Simulation summary

Within DFT (r2SCAN), cubic Ca₃PBr₃ (space group Pm-3m, cubic) (uniaxial strain ε = -1.5% along [001]) is found to have an ε(0) of 10.1.
cubic molybdenum tin oxide MoSnO₄ (space group P2₁3, cubic) was studied in DFT-PBEsol, where its calculated energy band gap equals 2.97 eV.
Within r²SCAN+rVV10, monoclinic TlNbOBr₄ (space group C2, monoclinic) (at 4 GPa) is found to have a softest optical mode frequency at q = 0 (negative if unstable) of 38.55 cm⁻¹.
Within DFT (r2SCAN), cubic BaGa₂O₄ (barium gallate) (space group Fd-3m, cubic) is found to have an average electron effective mass of 0.30 mₑ.
triclinic lanthanum yttrium oxide LaYO₄ (space group P1, triclinic) (ε_biax = +4.5% in the (010) plane) was studied in hybrid DFT (HSE06), where its mean atomic volume equals 15.0 Å³ per atom.
Within DFT (r2SCAN), monoclinic In₄AlSb₃P₂ (space group Cm, monoclinic) is found to have an average nearest-neighbor distance around Sb (CN = 4) of 2.777 angstrom and an average nearest-neighbor distance around P (CN = 4) of 2.570 angstrom.
Within r²SCAN+D3(BJ), monoclinic B₂ClBr₅ (space group Pm, monoclinic) is found to have a softest optical mode frequency at q = 0 (negative if unstable) of 30.37 cm⁻¹.
Cu4SSeTe2 (space group P3m1) (+1% biaxial strain in the (10-10) plane) was studied in DFT-PBEsol (remark: without LO-TO splitting), where its top zone-centre optical mode equals 285 cm⁻¹.
trigonal intermetallic Nb₂MoRu₉ (space group P-3m1, trigonal) was studied in HSEsol, where its calculated energy band gap equals 0.00 eV.
Within PET-OMAD-S (machine-learned potential), trigonal Ga₃AlAsSb₃ (space group P3m1, trigonal) (uniaxial strain ε = -2% along [11-20]) is found to have a mean atomic volume of 26.9 Å³ per atom.
trigonal magnesium zinc nitride MgZn₂N₂ (space group P-3m1, trigonal) (ε_biax = +2% in the (0001) plane) was studied in DFT (r2SCAN), where its mean atomic volume equals 11.1 Å³ per atom.
CaBa2Br6 (space group R-3m) was studied in r²SCAN+rVV10 (remark: without LO-TO splitting), where its top zone-centre optical mode equals 176 cm⁻¹.